Relaxed structures from a DFT study of a Ge vacancy near the interface of pseudomorphic Si on Si0.75Ge0.25(001)

They can include metastable forms and reference structures, such as a clean host or a free molecule. Learned potentials proposed many of the starting structures, and made any amorphous part.

A periodic cell (Ge29Si210, charge -1, net moment 1 μB), relaxed in r2SCAN:
239
Lattice="12.287 0 0 0 12.287 0 0 0 32.6992" pbc="T T T"
Si 7.996 0.62 0.721
Si 11.687 1.905 0.743
Si 3.071 3.084 0.747
Si 6.737 4.344 0.727
Ge 10.448 5.547 0.748
Si 1.854 6.767 0.738
Si 5.524 8.015 0.737
Ge 9.216 9.234 0.75
Ge 0.643 10.423 0.723
Si 4.315 11.686 0.746
Ge 0.026 0.046 2.114
Si 3.699 1.245 2.101
Ge 7.375 2.48 2.11
Si 2.439 4.926 2.094
Si 6.161 6.187 2.089
Si 1.258 8.58 2.135
Si 4.907 9.843 2.116
Si 8.559 11.095 2.115
Si 11.097 3.715 2.156
Si 9.856 7.394 2.155
Si 1.893 0.637 3.487
Si 5.519 1.812 3.489
Si 9.252 3.088 3.481
Si 0.638 4.391 3.524
Ge 4.286 5.581 3.478
Si 7.99 6.795 3.456
Si 11.711 7.992 3.505
Si 3.075 9.242 3.499
Si 6.74 10.46 3.483
Ge 10.416 11.691 3.513
Si 7.37 8.611 4.811
Si 11.095 9.818 4.844
Si 2.497 11.102 4.847
Si 9.797 1.278 4.877
Ge 1.229 2.49 4.869
Ge 4.923 3.675 4.878
Ge 8.634 4.951 4.858
Si 3.665 7.428 4.894
Si 6.117 12.274 4.872
Si 0.077 6.238 4.959
Si 7.954 0.648 6.202
Si 11.618 1.897 6.232
Si 6.787 4.304 6.247
Ge 5.544 8.006 6.247
Ge 9.238 9.18 6.192
Ge 0.631 10.513 6.237
Si 3.065 3.104 6.277
Si 10.503 5.564 6.252
Si 4.298 11.652 6.265
Si 1.916 6.914 6.392
Si 12.241 0.087 7.576
Si 3.675 1.232 7.58
Si 7.365 2.462 7.587
Si 11.059 3.717 7.608
Si 2.486 4.962 7.619
Si 6.154 6.113 7.596
Si 9.862 7.357 7.617
Ge 8.598 11.077 7.579
Ge 4.735 9.762 7.778
Ge 1.379 8.889 7.94
Si 1.822 0.597 8.91
Si 5.517 1.855 8.929
Si 9.209 3.057 8.946
Si 8.002 6.719 8.933
Si 6.738 10.408 8.918
Si 0.63 4.317 8.95
Si 4.328 5.529 8.983
Si 11.665 8.016 9.003
Si 10.46 11.669 8.968
Si 2.27 10.805 9.972
Ge 3.684 7.554 10.125
Si 9.799 1.205 10.297
Si 1.252 2.452 10.281
Si 4.916 3.67 10.311
Si 8.569 4.885 10.293
Si 0.032 6.163 10.313
Ge 7.363 8.572 10.322
Ge 6.144 12.265 10.284
Si 10.997 9.818 10.359
Ge 4.146 11.518 11.484
Si 1.9 6.769 11.616
Si 0.609 10.392 11.618
Si 7.991 0.605 11.696
Ge 11.683 1.796 11.655
Si 3.067 3.053 11.658
Si 6.75 4.275 11.674
Ge 10.426 5.553 11.652
Si 5.501 7.892 11.662
Si 9.183 9.226 11.718
Si 3.603 1.14 12.94
Si 7.378 2.447 13.025
Si 2.47 4.919 13.001
Si 6.142 6.103 13.048
Si 1.251 8.575 12.991
Ge 4.9 9.761 13.028
Si 0.013 12.21 13.023
Ge 11.052 3.678 13.078
Si 9.779 7.387 13.053
Si 8.583 11.058 13.064
Si 1.837 0.541 14.377
Ge 5.485 1.778 14.353
Si 9.169 3.077 14.427
Si 0.661 4.291 14.387
Si 4.292 5.505 14.398
Si 7.966 6.741 14.417
Ge 11.668 8 14.388
Si 3.039 9.168 14.419
Si 6.754 10.432 14.42
Si 10.45 11.635 14.389
Ge 9.812 1.206 15.779
Ge 1.243 2.42 15.766
Si 4.893 3.666 15.758
Si 8.582 4.911 15.787
Ge 0.015 6.109 15.8
Si 3.681 7.342 15.772
Si 7.362 8.586 15.771
Si 11.045 9.84 15.795
Si 2.446 11.017 15.769
Si 6.121 12.24 15.789
Si 6.738 4.277 17.124
Si 5.52 7.971 17.129
Si 9.202 9.2 17.135
Si 0.607 10.437 17.142
Si 4.278 11.643 17.138
Si 7.944 0.58 17.157
Si 11.668 1.828 17.169
Si 3.096 3.057 17.156
Si 10.417 5.498 17.159
Si 1.874 6.746 17.172
Si 3.687 1.206 18.503
Si 7.359 2.442 18.496
Si 11.05 3.669 18.516
Si 2.463 4.894 18.515
Si 6.131 6.125 18.488
Si 9.821 7.359 18.497
Si 1.228 8.594 18.503
Si 4.904 9.808 18.498
Si 8.586 11.034 18.506
Si 12.284 12.272 18.511
Si 7.975 6.743 19.849
Si 1.841 0.605 19.862
Si 5.525 1.828 19.862
Si 9.202 3.054 19.86
Si 0.611 4.29 19.863
Si 4.302 5.516 19.866
Si 11.667 7.975 19.853
Si 3.066 9.207 19.864
Si 6.745 10.425 19.861
Si 10.434 11.657 19.858
Si 9.822 1.214 21.216
Si 1.226 2.449 21.219
Si 4.915 3.674 21.22
Si 8.595 4.904 21.212
Si 12.284 6.136 21.215
Si 3.682 7.363 21.218
Si 7.363 8.584 21.215
Si 11.053 9.817 21.214
Si 2.456 11.052 21.22
Si 6.141 12.274 21.218
Si 7.983 0.603 22.575
Si 11.667 1.836 22.571
Si 3.068 3.067 22.574
Si 6.757 4.293 22.575
Si 10.439 5.522 22.568
Si 1.839 6.753 22.573
Si 5.524 7.979 22.575
Si 9.209 9.205 22.57
Si 0.609 10.439 22.571
Si 4.298 11.668 22.576
Si 3.685 1.226 23.931
Si 7.373 2.45 23.93
Si 11.056 3.682 23.927
Si 2.455 4.912 23.93
Si 6.143 6.138 23.931
Si 9.828 7.366 23.928
Si 1.226 8.599 23.929
Si 4.914 9.826 23.93
Si 8.6 11.05 23.931
Si 12.284 12.283 23.929
Si 1.84 0.616 25.285
Si 5.528 1.842 25.286
Si 9.214 3.069 25.286
Si 0.611 4.301 25.285
Si 4.299 5.528 25.285
Si 7.987 6.756 25.287
Si 11.67 7.986 25.285
Si 3.07 9.217 25.284
Si 6.756 10.442 25.288
Si 10.442 11.672 25.288
Si 6.144 0.001 26.643
Si 9.831 1.231 26.647
Si 1.228 2.462 26.643
Si 4.916 3.687 26.641
Si 8.6 4.913 26.643
Si 12.286 6.146 26.643
Si 3.687 7.375 26.638
Si 7.377 8.602 26.643
Si 11.06 9.832 26.644
Si 2.459 11.063 26.641
Si 7.984 0.62 28.002
Si 11.674 1.853 28.003
Si 3.074 3.079 27.997
Si 6.756 4.302 28
Si 10.442 5.531 27.999
Si 1.845 6.766 27.994
Si 5.532 7.989 27.993
Si 9.217 9.224 28.003
Si 0.617 10.452 27.997
Si 4.3 11.68 28
Si 4.923 9.834 29.347
Si 0.009 0.011 29.356
Si 3.69 1.241 29.359
Si 7.37 2.462 29.362
Si 11.06 3.696 29.365
Si 2.462 4.926 29.35
Si 6.14 6.148 29.352
Si 9.827 7.376 29.353
Si 1.236 8.612 29.352
Si 8.607 11.072 29.363
Si 1.849 0.628 30.716
Si 5.527 1.856 30.724
Si 9.211 3.081 30.719
Si 0.625 4.317 30.711
Si 4.298 5.543 30.715
Si 7.979 6.768 30.707
Si 11.675 7.995 30.698
Si 3.086 9.222 30.706
Si 6.759 10.456 30.711
Si 10.455 11.698 30.715
Si 11.063 9.84 32.039
Si 6.15 0.009 32.075
Si 9.845 1.253 32.089
Si 1.239 2.478 32.073
Si 4.904 3.704 32.079
Si 8.576 4.925 32.063
Si 0.026 6.17 32.06
Si 3.69 7.386 32.078
Si 7.351 8.606 32.062
Si 2.503 11.075 32.054

A periodic cell (Ge29Si210), relaxed in r2SCAN:
239
Lattice="12.287 0 0 0 12.287 0 0 0 32.6992" pbc="T T T"
Si 7.987 0.606 0.719
Si 11.685 1.889 0.738
Si 3.067 3.067 0.745
Si 6.728 4.319 0.734
Ge 10.441 5.533 0.745
Si 1.849 6.755 0.733
Si 5.519 8.001 0.732
Ge 9.208 9.223 0.746
Ge 0.639 10.411 0.716
Si 4.309 11.672 0.741
Ge 0.022 0.029 2.112
Si 3.691 1.225 2.102
Ge 7.36 2.449 2.123
Si 11.09 3.697 2.147
Si 2.432 4.909 2.086
Si 6.155 6.171 2.083
Si 9.847 7.383 2.148
Si 1.25 8.567 2.128
Si 4.898 9.829 2.11
Si 8.548 11.082 2.112
Si 1.888 0.62 3.49
Si 5.499 1.772 3.511
Si 9.248 3.067 3.474
Si 0.63 4.372 3.513
Ge 4.282 5.557 3.466
Si 7.983 6.778 3.451
Si 11.702 7.98 3.496
Si 3.069 9.225 3.491
Si 6.726 10.444 3.482
Ge 10.406 11.681 3.505
Ge 8.637 4.933 4.843
Si 7.368 8.601 4.802
Si 11.077 9.806 4.83
Si 9.789 1.261 4.875
Ge 1.219 2.474 4.864
Ge 4.918 3.655 4.874
Si 0.064 6.219 4.94
Si 3.651 7.403 4.876
Si 2.481 11.074 4.851
Si 6.095 12.222 4.91
Si 7.944 0.631 6.205
Si 11.61 1.885 6.23
Si 6.798 4.271 6.226
Si 10.499 5.551 6.241
Ge 5.542 7.947 6.223
Ge 9.228 9.168 6.186
Ge 0.603 10.507 6.226
Si 3.06 3.082 6.267
Si 4.247 11.594 6.323
Si 1.901 6.89 6.366
Si 12.23 0.08 7.579
Si 3.665 1.219 7.595
Si 7.37 2.45 7.585
Si 11.059 3.711 7.602
Si 2.481 4.947 7.602
Si 6.184 6.077 7.574
Si 9.861 7.349 7.603
Ge 8.594 11.064 7.572
Ge 4.803 9.66 7.816
Ge 1.358 8.862 7.89
Si 1.803 0.617 8.921
Si 5.518 1.86 8.925
Si 9.212 3.058 8.943
Si 0.628 4.324 8.942
Si 4.346 5.511 8.935
Si 8.011 6.717 8.928
Si 11.657 8.026 8.988
Si 6.759 10.408 8.965
Si 10.449 11.672 8.974
Si 2.272 10.863 10.017
Ge 3.798 7.548 10.088
Si 9.802 1.214 10.3
Si 1.246 2.473 10.287
Si 4.927 3.677 10.314
Si 8.585 4.89 10.289
Si 0.039 6.182 10.29
Ge 7.415 8.572 10.338
Ge 6.146 12.284 10.299
Si 11.013 9.829 10.355
Ge 4.154 11.552 11.505
Ge 10.441 5.57 11.649
Si 1.912 6.843 11.56
Si 0.606 10.424 11.63
Si 8 0.619 11.702
Ge 11.682 1.815 11.659
Si 3.072 3.076 11.652
Si 6.765 4.288 11.67
Si 5.55 7.931 11.676
Si 9.217 9.241 11.734
Si 3.609 1.173 12.953
Si 7.388 2.463 13.029
Si 2.499 4.969 12.963
Si 6.155 6.111 13.047
Si 1.264 8.608 12.988
Ge 4.91 9.79 13.039
Si 0.012 12.239 13.033
Ge 11.061 3.7 13.077
Si 9.8 7.398 13.058
Si 8.594 11.072 13.069
Si 1.843 0.564 14.38
Ge 5.495 1.799 14.359
Si 9.179 3.096 14.428
Si 0.679 4.333 14.362
Si 4.301 5.529 14.393
Si 7.978 6.76 14.416
Ge 11.685 8.013 14.39
Si 3.049 9.188 14.422
Si 6.767 10.45 14.427
Si 10.455 11.654 14.397
Ge 9.819 1.227 15.783
Ge 1.258 2.455 15.752
Si 4.9 3.688 15.758
Si 8.588 4.928 15.786
Ge 0.03 6.126 15.8
Si 3.69 7.36 15.774
Si 7.371 8.601 15.774
Si 11.056 9.855 15.794
Si 2.454 11.037 15.77
Si 6.13 12.258 15.792
Si 6.745 4.295 17.124
Si 5.529 7.985 17.131
Si 9.214 9.212 17.134
Si 0.616 10.452 17.143
Si 4.287 11.658 17.139
Si 7.952 0.596 17.159
Si 11.68 1.854 17.16
Si 3.104 3.076 17.155
Si 10.426 5.514 17.155
Si 1.885 6.761 17.174
Si 0.007 0.005 18.504
Si 3.693 1.221 18.5
Si 7.363 2.457 18.496
Si 11.056 3.685 18.514
Si 2.47 4.909 18.517
Si 6.138 6.138 18.489
Si 9.83 7.372 18.497
Si 1.235 8.608 18.504
Si 4.911 9.821 18.498
Si 8.594 11.047 18.504
Si 7.983 6.753 19.849
Si 1.848 0.617 19.86
Si 5.53 1.839 19.861
Si 9.208 3.065 19.858
Si 0.617 4.301 19.862
Si 4.309 5.527 19.867
Si 11.675 7.986 19.853
Si 3.073 9.217 19.864
Si 6.753 10.435 19.859
Si 10.443 11.672 19.852
Si 9.827 1.224 21.214
Si 1.23 2.458 21.218
Si 4.919 3.682 21.22
Si 8.6 4.913 21.211
Si 0.002 6.146 21.215
Si 3.687 7.372 21.218
Si 7.369 8.593 21.213
Si 11.059 9.829 21.21
Si 2.461 11.061 21.218
Si 6.146 12.282 21.215
Si 7.987 0.609 22.573
Si 11.671 1.842 22.57
Si 3.072 3.073 22.573
Si 6.762 4.298 22.574
Si 10.444 5.528 22.567
Si 1.844 6.759 22.573
Si 5.53 7.985 22.574
Si 9.215 9.213 22.567
Si 0.614 10.445 22.57
Si 4.303 11.674 22.574
Si 12.285 0 23.928
Si 3.687 1.23 23.929
Si 7.375 2.454 23.928
Si 11.058 3.686 23.926
Si 2.458 4.916 23.929
Si 6.145 6.142 23.93
Si 9.831 7.371 23.925
Si 1.228 8.603 23.928
Si 4.917 9.83 23.929
Si 8.602 11.055 23.928
Si 1.842 0.617 25.284
Si 5.531 1.843 25.284
Si 9.217 3.07 25.284
Si 0.613 4.302 25.284
Si 4.302 5.529 25.284
Si 7.99 6.757 25.285
Si 11.672 7.987 25.284
Si 3.072 9.218 25.283
Si 6.759 10.443 25.285
Si 10.444 11.672 25.287
Si 6.144 0 26.64
Si 9.831 1.23 26.645
Si 1.228 2.461 26.641
Si 4.916 3.686 26.639
Si 8.6 4.912 26.641
Si 12.285 6.145 26.642
Si 3.687 7.374 26.636
Si 7.376 8.601 26.641
Si 11.059 9.829 26.643
Si 2.458 11.062 26.639
Si 7.984 0.616 27.999
Si 11.674 1.848 28.001
Si 3.074 3.075 27.995
Si 6.757 4.298 27.998
Si 10.442 5.527 27.998
Si 1.844 6.762 27.993
Si 5.531 7.984 27.991
Si 9.216 9.218 28.003
Si 0.616 10.448 27.995
Si 4.3 11.676 27.997
Si 2.459 4.92 29.349
Si 1.232 8.606 29.349
Si 4.92 9.828 29.343
Si 0.006 0.005 29.353
Si 3.688 1.235 29.354
Si 7.369 2.456 29.359
Si 11.057 3.69 29.364
Si 6.137 6.141 29.351
Si 9.823 7.367 29.353
Si 8.604 11.066 29.36
Si 1.847 0.62 30.711
Si 5.525 1.846 30.72
Si 9.21 3.071 30.718
Si 0.622 4.308 30.71
Si 4.295 5.533 30.713
Si 7.974 6.755 30.709
Si 11.671 7.986 30.696
Si 3.083 9.213 30.702
Si 6.756 10.446 30.707
Si 10.451 11.69 30.712
Si 11.057 9.831 32.036
Si 2.498 11.065 32.049
Si 9.84 1.241 32.088
Si 1.236 2.465 32.069
Si 4.899 3.691 32.077
Si 8.568 4.907 32.066
Si 0.02 6.16 32.058
Si 3.684 7.375 32.074
Si 7.344 8.595 32.058
Si 6.144 12.285 32.071

A periodic cell (Ge29Si210, charge -2), relaxed in r2SCAN:
239
Lattice="12.287 0 0 0 12.287 0 0 0 32.6992" pbc="T T T"
Si 7.972 0.637 0.719
Si 11.662 1.918 0.742
Si 6.724 4.37 0.729
Si 1.835 6.783 0.745
Si 5.508 8.033 0.742
Ge 0.624 10.441 0.729
Si 3.054 3.105 0.755
Ge 10.414 5.567 0.764
Ge 9.196 9.248 0.75
Si 4.298 11.703 0.751
Ge 0.003 0.066 2.12
Si 3.682 1.265 2.106
Ge 7.365 2.506 2.102
Si 2.421 4.947 2.108
Si 6.14 6.209 2.099
Si 1.232 8.595 2.141
Si 4.886 9.86 2.122
Si 8.531 11.11 2.109
Si 11.068 3.725 2.158
Si 9.807 7.415 2.176
Si 1.874 0.657 3.492
Si 5.511 1.855 3.478
Si 9.228 3.106 3.495
Si 0.608 4.394 3.519
Ge 4.269 5.617 3.495
Si 7.935 6.834 3.501
Si 11.675 8.002 3.501
Si 3.051 9.264 3.503
Si 6.72 10.479 3.488
Ge 10.381 11.709 3.504
Si 6.129 0.038 4.839
Si 11.053 9.834 4.823
Si 2.475 11.123 4.849
Si 9.793 1.294 4.889
Ge 1.217 2.509 4.881
Ge 4.904 3.705 4.885
Ge 8.594 4.969 4.875
Si 0.031 6.23 4.94
Si 3.621 7.459 4.917
Si 7.285 8.651 4.882
Si 7.949 0.675 6.211
Ge 9.211 9.19 6.201
Ge 0.589 10.494 6.206
Si 4.307 11.755 6.207
Si 11.624 1.883 6.25
Si 3.05 3.149 6.29
Si 6.742 4.351 6.276
Si 10.473 5.558 6.255
Si 1.845 6.904 6.365
Ge 5.418 8.106 6.358
Si 12.282 0.064 7.583
Si 3.672 1.279 7.569
Si 7.352 2.494 7.597
Si 11.055 3.711 7.611
Si 2.456 4.994 7.631
Si 6.082 6.169 7.638
Si 9.814 7.343 7.622
Ge 8.607 11.099 7.592
Ge 1.313 8.832 7.869
Ge 4.654 10.025 7.855
Si 1.919 0.42 8.9
Si 5.51 1.891 8.941
Si 7.96 6.73 8.941
Si 6.744 10.477 8.937
Si 9.21 3.057 8.953
Si 0.64 4.255 8.961
Si 4.254 5.627 9.031
Si 11.64 7.963 8.969
Si 10.492 11.655 8.967
Si 2.607 10.426 9.711
Si 1.31 2.34 10.243
Ge 6.176 0.033 10.328
Si 9.834 1.198 10.296
Si 4.892 3.723 10.312
Si 8.56 4.889 10.295
Si 0.039 6.122 10.313
Ge 3.583 7.646 10.271
Ge 7.342 8.597 10.326
Si 11.052 9.784 10.341
Si 0.778 10.294 11.469
Ge 4.174 11.488 11.464
Ge 11.736 1.754 11.639
Ge 10.432 5.532 11.648
Si 8.039 0.617 11.708
Si 3.078 3.013 11.656
Si 6.747 4.274 11.678
Si 1.879 6.692 11.686
Si 5.501 7.89 11.701
Si 9.21 9.22 11.696
Si 3.642 1.103 12.927
Si 0.104 12.116 12.929
Si 7.4 2.449 13.03
Si 2.468 4.852 13.029
Si 9.79 7.377 13.046
Si 1.258 8.546 12.994
Ge 11.077 3.644 13.06
Si 6.159 6.097 13.062
Ge 4.942 9.774 13.054
Si 8.619 11.046 13.058
Si 1.862 0.508 14.35
Ge 5.507 1.762 14.35
Si 10.52 11.603 14.338
Si 9.197 3.065 14.421
Si 0.664 4.252 14.405
Si 4.302 5.479 14.4
Si 7.986 6.726 14.423
Ge 11.676 7.99 14.389
Si 3.06 9.151 14.41
Si 6.796 10.422 14.434
Ge 9.852 1.176 15.747
Ge 1.253 2.375 15.761
Si 4.913 3.647 15.759
Si 8.608 4.896 15.788
Ge 0.026 6.092 15.796
Si 3.694 7.324 15.768
Si 7.388 8.573 15.78
Si 11.06 9.828 15.793
Si 2.465 10.997 15.761
Si 6.15 12.23 15.792
Si 7.979 0.566 17.145
Si 3.107 3.035 17.147
Si 6.758 4.264 17.122
Si 5.535 7.957 17.125
Si 9.222 9.191 17.142
Si 0.624 10.424 17.139
Si 4.296 11.629 17.131
Si 11.681 1.804 17.169
Si 10.434 5.486 17.165
Si 1.886 6.731 17.168
Si 3.701 1.191 18.498
Si 7.382 2.428 18.488
Si 11.064 3.652 18.514
Si 2.474 4.877 18.507
Si 6.146 6.112 18.485
Si 9.838 7.348 18.501
Si 1.24 8.58 18.501
Si 4.916 9.796 18.495
Si 8.6 11.024 18.508
Si 0.007 12.254 18.514
Si 7.986 6.737 19.849
Si 1.852 0.595 19.86
Si 5.541 1.817 19.854
Si 9.216 3.046 19.86
Si 0.623 4.278 19.861
Si 4.311 5.505 19.859
Si 11.681 7.966 19.856
Si 3.076 9.198 19.861
Si 6.754 10.418 19.859
Si 10.444 11.647 19.863
Si 9.83 1.207 21.218
Si 1.234 2.439 21.218
Si 4.925 3.664 21.214
Si 8.603 4.897 21.211
Si 0.006 6.126 21.215
Si 3.689 7.353 21.214
Si 7.371 8.578 21.214
Si 11.06 9.808 21.218
Si 2.463 11.043 21.219
Si 6.148 12.266 21.216
Si 7.987 0.6 22.576
Si 11.673 1.833 22.572
Si 3.076 3.063 22.571
Si 6.761 4.289 22.573
Si 10.445 5.519 22.568
Si 1.845 6.749 22.572
Si 5.528 7.974 22.573
Si 9.213 9.201 22.572
Si 0.614 10.435 22.572
Si 4.302 11.665 22.575
Si 3.686 1.223 23.931
Si 7.373 2.448 23.93
Si 11.057 3.679 23.928
Si 2.458 4.908 23.929
Si 6.144 6.135 23.93
Si 9.829 7.362 23.929
Si 1.228 8.595 23.929
Si 4.915 9.823 23.929
Si 8.601 11.048 23.932
Si 12.285 12.281 23.931
Si 1.839 0.619 25.287
Si 5.526 1.844 25.287
Si 9.213 3.071 25.287
Si 0.611 4.303 25.285
Si 4.298 5.529 25.285
Si 7.985 6.756 25.287
Si 11.669 7.988 25.286
Si 3.069 9.219 25.285
Si 6.754 10.443 25.288
Si 10.441 11.674 25.289
Si 6.138 0.004 26.645
Si 9.826 1.234 26.649
Si 1.223 2.465 26.645
Si 4.909 3.689 26.643
Si 8.595 4.915 26.645
Si 12.282 6.148 26.644
Si 3.682 7.377 26.639
Si 7.372 8.604 26.643
Si 11.056 9.835 26.645
Si 2.454 11.066 26.643
Si 7.976 0.627 28.003
Si 11.667 1.859 28.006
Si 3.064 3.088 28.001
Si 6.748 4.309 28.001
Si 10.435 5.538 28
Si 1.838 6.773 27.997
Si 5.524 7.996 27.993
Si 9.21 9.231 28.003
Si 0.611 10.459 28
Si 4.292 11.688 28.003
Si 4.912 9.841 29.349
Si -0.001 0.018 29.36
Si 3.677 1.25 29.362
Si 7.358 2.47 29.363
Si 11.048 3.703 29.368
Si 2.448 4.935 29.357
Si 6.128 6.156 29.353
Si 9.818 7.385 29.353
Si 1.226 8.619 29.356
Si 8.596 11.078 29.362
Si 1.836 0.642 30.723
Si 5.512 1.87 30.726
Si 9.196 3.092 30.721
Si 0.607 4.332 30.721
Si 4.285 5.556 30.719
Si 7.967 6.782 30.705
Si 11.663 8.005 30.702
Si 3.074 9.234 30.711
Si 6.746 10.467 30.711
Si 10.441 11.706 30.715
Si 11.048 9.851 32.043
Si 6.13 0.023 32.074
Si 9.826 1.261 32.087
Si 1.221 2.493 32.081
Si 4.889 3.72 32.085
Si 8.56 4.941 32.061
Si 0.001 6.184 32.075
Si 3.674 7.398 32.084
Si 7.334 8.618 32.062
Si 2.487 11.087 32.06

A periodic cell (Ge29Si210, charge +2), relaxed in HSE06:
239
Lattice="12.287 0 0 0 12.287 0 0 0 32.6992" pbc="T T T"
Si 7.995 0.598 0.699
Si 11.674 1.878 0.699
Si 3.067 3.058 0.711
Si 6.741 4.319 0.697
Ge 10.436 5.528 0.725
Si 1.847 6.746 0.707
Si 5.522 7.997 0.705
Ge 9.207 9.217 0.718
Ge 0.637 10.402 0.686
Si 4.314 11.669 0.716
Si 2.428 4.895 2.049
Si 6.169 6.166 2.045
Ge 0.014 0.023 2.073
Si 3.695 1.223 2.069
Ge 7.377 2.454 2.088
Si 11.075 3.675 2.11
Si 9.836 7.383 2.128
Si 1.244 8.557 2.097
Si 4.905 9.824 2.079
Si 8.561 11.072 2.094
Si 1.878 0.623 3.439
Ge 4.296 5.535 3.408
Si 7.975 6.773 3.439
Si 3.07 9.218 3.446
Si 5.509 1.796 3.458
Si 9.252 3.057 3.466
Si 0.62 4.327 3.455
Si 11.699 7.968 3.468
Si 6.73 10.443 3.453
Ge 10.419 11.673 3.498
Ge 1.216 2.455 4.84
Ge 4.92 3.657 4.849
Ge 8.625 4.927 4.835
Si 3.651 7.377 4.798
Si 7.363 8.608 4.788
Si 11.087 9.781 4.826
Si 2.485 11.08 4.78
Si 6.141 12.263 4.835
Si 9.806 1.253 4.874
Si 0.012 6.153 4.854
Si 7.947 0.649 6.193
Si 11.632 1.853 6.234
Si 3.06 3.068 6.235
Si 6.781 4.285 6.223
Si 10.496 5.522 6.232
Si 1.892 6.733 6.21
Ge 5.5 7.937 6.196
Ge 9.227 9.159 6.192
Ge 0.656 10.499 6.213
Si 4.254 11.717 6.191
Si 12.25 0.039 7.6
Si 3.682 1.246 7.578
Si 7.371 2.466 7.58
Si 11.06 3.684 7.6
Si 2.458 4.898 7.574
Si 6.178 6.104 7.58
Si 9.878 7.329 7.595
Ge 1.299 8.597 7.634
Ge 4.869 9.859 7.588
Ge 8.577 11.071 7.561
Si 1.842 0.609 8.911
Si 5.519 1.892 8.922
Si 9.212 3.054 8.947
Si 0.625 4.292 8.944
Si 4.312 5.507 8.894
Si 8.016 6.717 8.93
Si 11.692 7.984 9.005
Si 6.721 10.446 8.989
Si 10.444 11.663 8.98
Ge 6.177 0.057 10.325
Si 9.819 1.216 10.307
Si 1.261 2.457 10.305
Si 4.909 3.697 10.332
Si 8.566 4.884 10.293
Si 0.004 6.126 10.313
Ge 3.684 7.315 10.339
Ge 7.398 8.581 10.319
Si 11.048 9.822 10.339
Si 2.415 11.076 10.291
Si 8.032 0.641 11.727
Ge 11.695 1.805 11.673
Si 3.069 3.081 11.675
Si 6.748 4.303 11.68
Ge 10.405 5.554 11.672
Si 1.787 6.764 11.701
Si 5.542 7.988 11.703
Si 9.225 9.245 11.722
Si 0.626 10.393 11.66
Ge 4.276 11.656 11.672
Si 7.388 2.481 13.048
Si 2.482 4.918 13.048
Si 3.626 1.248 13.056
Ge 11.056 3.689 13.098
Si 6.127 6.119 13.062
Si 9.782 7.403 13.066
Si 1.244 8.604 13.061
Ge 4.925 9.805 13.125
Si 8.61 11.075 13.076
Si 0.031 12.238 13.058
Si 1.844 0.565 14.423
Ge 5.526 1.833 14.425
Si 9.174 3.101 14.45
Si 0.654 4.31 14.418
Si 4.295 5.534 14.433
Si 7.962 6.774 14.428
Ge 11.651 8.016 14.433
Si 10.463 11.651 14.415
Si 3.044 9.187 14.473
Si 6.804 10.455 14.472
Ge 9.817 1.228 15.802
Ge 1.248 2.445 15.806
Si 4.91 3.709 15.811
Si 8.579 4.936 15.8
Ge 0.018 6.126 15.836
Si 3.689 7.36 15.815
Si 7.379 8.6 15.811
Si 11.046 9.864 15.831
Si 2.454 11.041 15.811
Si 6.14 12.262 15.828
Si 7.958 0.596 17.192
Si 11.667 1.849 17.199
Si 3.106 3.079 17.189
Si 6.754 4.309 17.162
Si 10.411 5.518 17.182
Si 1.88 6.762 17.205
Si 5.533 7.989 17.161
Si 9.213 9.214 17.174
Si 0.612 10.453 17.173
Si 4.292 11.66 17.167
Si 0.002 0.002 18.535
Si 3.696 1.222 18.525
Si 7.367 2.461 18.521
Si 11.045 3.688 18.538
Si 2.467 4.911 18.544
Si 6.141 6.147 18.522
Si 9.829 7.373 18.527
Si 1.233 8.61 18.53
Si 4.912 9.823 18.525
Si 8.592 11.048 18.535
Si 1.848 0.618 19.879
Si 5.532 1.841 19.881
Si 9.206 3.066 19.884
Si 0.611 4.303 19.881
Si 4.308 5.529 19.888
Si 7.984 6.758 19.877
Si 11.675 7.985 19.876
Si 3.073 9.218 19.884
Si 6.751 10.437 19.884
Si 10.441 11.669 19.879
Si 9.825 1.224 21.233
Si 1.227 2.458 21.231
Si 4.918 3.684 21.235
Si 8.598 4.915 21.231
Si 0.001 6.145 21.233
Si 3.686 7.373 21.234
Si 7.368 8.597 21.235
Si 11.058 9.827 21.23
Si 2.46 11.062 21.233
Si 6.145 12.284 21.233
Si 7.986 0.609 22.586
Si 11.671 1.841 22.581
Si 3.071 3.073 22.582
Si 6.759 4.298 22.586
Si 10.444 5.527 22.581
Si 1.843 6.758 22.585
Si 5.528 7.985 22.587
Si 9.215 9.212 22.582
Si 0.614 10.444 22.581
Si 4.301 11.675 22.585
Si 12.285 -0.001 23.934
Si 3.684 1.23 23.934
Si 7.373 2.454 23.935
Si 11.058 3.684 23.933
Si 2.457 4.915 23.935
Si 6.143 6.141 23.937
Si 9.83 7.369 23.934
Si 1.228 8.602 23.934
Si 4.915 9.83 23.935
Si 8.601 11.055 23.937
Si 1.842 0.616 25.285
Si 5.528 1.842 25.285
Si 9.216 3.068 25.286
Si 0.614 4.3 25.286
Si 4.3 5.527 25.286
Si 7.988 6.754 25.286
Si 11.672 7.985 25.286
Si 3.071 9.217 25.285
Si 6.758 10.441 25.287
Si 10.444 11.671 25.288
Si 9.831 1.228 26.641
Si 1.229 2.458 26.639
Si 4.914 3.684 26.636
Si 8.599 4.909 26.637
Si 12.285 6.142 26.638
Si 3.686 7.372 26.633
Si 7.375 8.598 26.636
Si 11.059 9.828 26.639
Si 2.458 11.06 26.636
Si 6.142 12.285 26.637
Si 7.984 0.613 27.988
Si 11.675 1.845 27.992
Si 3.074 3.072 27.99
Si 6.755 4.295 27.989
Si 10.441 5.522 27.988
Si 1.844 6.758 27.986
Si 5.531 7.982 27.982
Si 9.216 9.215 27.99
Si 0.617 10.444 27.986
Si 4.299 11.673 27.989
Si 0.006 0 29.338
Si 3.689 1.23 29.344
Si 7.367 2.453 29.344
Si 11.058 3.685 29.348
Si 2.458 4.917 29.338
Si 6.136 6.138 29.337
Si 9.823 7.364 29.335
Si 1.233 8.602 29.337
Si 4.92 9.824 29.331
Si 8.602 11.061 29.341
Si 1.847 0.614 30.693
Si 5.529 1.841 30.705
Si 9.21 3.065 30.695
Si 0.62 4.303 30.693
Si 4.296 5.529 30.697
Si 7.975 6.754 30.686
Si 11.67 7.979 30.675
Si 3.084 9.208 30.686
Si 6.756 10.444 30.687
Si 10.449 11.682 30.688
Si 1.233 2.459 32.045
Si 8.572 4.906 32.034
Si 0.017 6.155 32.038
Si 7.343 8.592 32.031
Si 11.055 9.823 32.008
Si 2.502 11.06 32.027
Si 9.836 1.231 32.056
Si 4.902 3.686 32.055
Si 3.685 7.37 32.055
Si 6.15 12.279 32.053
